Computed values

formula  symmetry  system  method  result
PtNiGeSi  Pmn21  -  MACE-MPA-0 (machine-learned potential)  formation enthalpy -0.48 eV per atom
La2P (lanthanum phosphide)  I41/amd  -  DFT (PBEsol)  bulk modulus 43 GPa
Cd3Hg2S4Te  Imm2  (100) in-plane biaxial strain of -3%  PET-MAD-S 1.6 (machine-learned potential)  V/N 26.6 Å³ per atom
intermetallic Co5Al3  Im-3m  -  r2SCAN+rVV10  net magnetization 0.75 μB/atom